First-principles data

Zr-site La (site 2 of 2) in CaCeZr2O7 (space group Imma) (1-in-8 replacement) was studied in MACE-MPA-0 (machine-learned potential), where its substitution energy equals 1.31 eV.
Within PET-OMat-S+D3(BJ) (machine-learned potential), Zn-site Ga (site 2 of 4) in MgZn2O3 (space group Cm) (1-in-12 replacement) is found to have a substitution energy of -0.29 eV.
C-site P (site 3 of 5) in SnSi4C5 (space group P3m1) (1-in-20 replacement) was studied in DFT-LDA (remark: doubtful), where its substitution energy equals 1.51 eV.
S substituting for N in Ga4PN3 (space group P-43m) (1 in 12) was studied in PET-OMAD-S (machine-learned potential), where its substitution energy equals -0.52 eV.
S-site P (site 3 of 4) in WMoS4 (space group R3m) (biaxial ε∥ = +1% on (0001), doping level 1/16) was studied in DFT-LDA (remark: doubtful: it includes the strain energy of another functional's geometry), where its substitution energy equals 1.66 eV.
S-site As (next to 3 Ti) in ZrTiS2Se2 (space group P3m1) (1-in-8 replacement) was studied in optB88-vdW (remark: doubtful: it includes the strain energy of another functional's geometry), where its substitution energy equals 2.22 eV.
Within DFT-LDA, N-site O (3-fold site) in GaB2N3 (space group Imm2) (1-in-15 replacement) (remark: doubtful: it includes the strain energy of another functional's geometry) is found to have a substitution energy of 0.29 eV.
Within MACE-MPA-0 (machine-learned potential), S-site As in VSSe (space group P6_3mc) (1-in-8 replacement) (remark: doubtful: it includes the strain energy of another functional's geometry) is found to have a substitution energy of 1.28 eV.
Within WC, In-site Sn in InGaO3 (space group R32) (1-in-8 replacement) (remark: doubtful: it includes the strain energy of another functional's geometry) is found to have a substitution energy of 0.54 eV.
Within r2SCAN meta-GGA, Pb substituting for As in ThCr2Si2-type BaRh2As2 (space group I4/mmm) (1 in 10) (remark: doubtful) is found to have a substitution energy of 1.28 eV.
Te-site Bi (site 6 of 6) in Mo2SeTe3 (space group P3m1) (1-in-18 replacement) was studied in PET-OMat-S (machine-learned potential) (remark: doubtful: it includes the strain energy of another functional's geometry), where its substitution energy equals 1.10 eV.
Sn substituting for In in InAl2P3 (space group P3m1) (under -2.4% of biaxial strain in the (0001) plane ({111} on the underlying cubic axes), 1 in 4) was studied in DFT (PBEsol), where its substitution energy equals 0.96 eV.
Within DFT (PBEsol), P-site S (next to 1 P) in CuPt-ordered InGaP2 (1-in-14 replacement) is found to have a substitution energy of 0.10 eV.
Ga-site Zn (site 1 of 4) in Ga4Se3S (space group P3m1) (1-in-16 replacement) was studied in SevenNet-l3i5+D3(BJ) (machine-learned potential), where its substitution energy equals 0.70 eV.
Within SevenNet-0 (machine-learned potential), O-site Cl (site 2 of 3) in MgZn5O6 (space group P31m) (1-in-18 replacement) is found to have a substitution energy of 1.94 eV.
Al substituting for Ge (next to 1 Ge and 3 Sn) in Ge3Sn (space group P3m1) (1 in 27) was studied in DFT (PBE), where its substitution energy equals 0.32 eV.
Within DFT-LDA, Te-site Bi in a sheet of MoSTe (1-in-12 replacement) (remark: doubtful: it includes the strain energy of another functional's geometry) is found to have a substitution energy of 1.18 eV.
Zn-site Ag (site 3 of 4) in MgZn7O8 (space group Amm2) (1-in-14 replacement) was studied in DFT (PBEsol), where its substitution energy equals 3.92 eV.
Within DFT (PBEsol), Sn substituting for Ge in Mn2IrGe (space group F-43m) (1 in 8) (remark: doubtful) is found to have a substitution energy of 0.76 eV.
Ge substituting for Al in InAlS3 (space group R32) (1 in 6) was studied in SevenNet-0 (machine-learned potential), where its substitution energy equals 2.07 eV.
Within SevenNet-0 (machine-learned potential), Ge-site Al in Ge2SiC (space group P-4m2) (1-in-16 replacement) (remark: doubtful: it relaxed to a cell whose proportions differ from the given one's by over 8%) is found to have a substitution energy of -0.68 eV.
Si-site Sb in Si2GeSn (space group P-4m2) (1-in-16 replacement) was studied in DFT (PBE) (remark: doubtful), where its substitution energy equals 0.48 eV.
Within RPBE+D3, Zn-site Ga (site 2 of 2) in Zn3P2S8 (space group P-4n2) (1-in-6 replacement) (remark: doubtful: it includes the strain energy of another functional's geometry) is found to have a substitution energy of 1.49 eV.
Within PBE+D4, Sb substituting for As (site 5 of 6) in Ga5Al2PAs6 (space group Cm) (1 in 18) (remark: doubtful: it includes the strain energy of another functional's geometry) is found to have a substitution energy of 0.64 eV.